In2VF6 (space group C2/m), ↑↓↑↓ spin stacking of (110) planes
functional: HSE06
magnetic moment: 0.00 μB per atom

Co2Pd6Ni (space group Fmmm), +0.75% biaxial strain parallel to (001)
functional: PBEsol
magnetic moment: 0.75 μB per atom

NbWCo8 (space group P4/m)
functional: r2SCAN
magnetic moment: 1.13 μB per atom

LiNi2Ga3O8 (space group Cm)
functional: r2SCAN
magnetic moment: 0.14 μB per atom

iron(III) bromide (FeBr3) (space group R-3), pressure: 0.5 GPa
functional: r2SCAN+rVV10
magnetic moment: 0.00 μB per atom

MgCrF5 (space group C2/c)
functional: HSE06
magnetic moment: 0.43 μB per atom

Ag2MoBr6 (space group R-3), -0.5% uniaxial strain along [11-20]
functional: HSE06
magnetic moment: 0.22 μB per atom

Fe3PtPdNi7 (space group Pmmm)
functional: PBEsol
magnetic moment: 1.13 μB per atom

UPd5Al2 (space group I4/mmm)
functional: PBEsol
magnetic moment: 0.27 μB per atom

Co3Pt2Ni (space group P3m1)
functional: PBEsol
magnetic moment: 1.08 μB per atom

BaFe4O7 (space group P6_3/m)
functional: PBEsol
remark: not the ground state
magnetic moment: 1.00 μB per atom

PdCo2RhO6 (space group R3), R3 order with 25% unlike pairs
functional: PBEsol
magnetic moment: 0.09 μB per atom

Mn4Pd5 (space group I4/mmm)
functional: PBEsol
remark: not the ground state
magnetic moment: 1.92 μB per atom

TaMnAu6 (space group C2/m)
functional: r2SCAN+rVV10
magnetic moment: 0.55 μB per atom

SmAuO2 (space group R-3m)
functional: PBEsol+SOC
magnetic moment: 1.24 μB per atom

VZn5Ag2 (space group I4/mmm), with the lattice vectors of VAu5Ag2
functional: r2SCAN
remark: doubtful
magnetic moment: 0.33 μB per atom

HfTiCoSi2 (space group I-4m2)
functional: HSE06
magnetic moment: 0.43 μB per atom

Mo2IrO6 (space group P-3m1), pressure: 5 GPa
functional: PBEsol
remark: not the ground state
magnetic moment: 0.41 μB per atom

GdCoGe3 (space group I4mm)
functional: HISS
magnetic moment: 1.39 μB per atom

Fe2InSe2 (space group I4/mmm)
functional: PBEsol
magnetic moment: 1.10 μB per atom

MnCo2B4 (space group Immm), ↑↓↑↓ spin order
functional: rMS-RPBEl
magnetic moment: 0.00 μB per atom

Y4Co4InGa (space group C2), moments aligned ferromagnetically
functional: r2SCAN
magnetic moment: 0.19 μB per atom

WMnPd4 (space group P4/mmm)
functional: PBEsol
remark: not the ground state
magnetic moment: 0.74 μB per atom

CoRu5Sn6 (space group C2/m), (001)-plane biaxial strain: +2.4%, cell clamped out of plane
functional: HSE06
remark: doubtful: the cell isn't fully relaxed
magnetic moment: 0.45 μB per atom

Mn2Sn (space group P-62m)
functional: SCAN+rVV10
magnetic moment: 2.28 μB per atom
measured: Mn2Sn (P63/mmc): saturation moment per atom = 0.9 μB

Mn2PtNi6 (space group C2/m)
functional: MS1
magnetic moment: 1.35 μB per atom

Ba2MnTeO6 (space group P4/mmm)
functional: HSE06
magnetic moment: 0.42 μB per atom

WVS4 (space group R3m)
functional: rev-vdW-DF2
magnetic moment: 0.12 μB per atom

Rb4IrO4 (space group C2/m)
functional: PBEsol+SOC
magnetic moment: 0.29 μB per atom

MnPt14Sn (space group P4/mmm)
functional: r2SCAN
magnetic moment: 0.33 μB per atom

HfFe2In (space group P4/mmm)
functional: WC
magnetic moment: 0.26 μB per atom

alpha-oxygen (O), pressure: 1.5 GPa
functional: mTASK
magnetic moment: 1.00 μB per atom